Calculated properties

We ran DFT-LDA on HfTi2N3(10-10) surface (P-3m1, no. 164) (slab thickness = 5.3 Å) and found that its work function is 3.92 eV.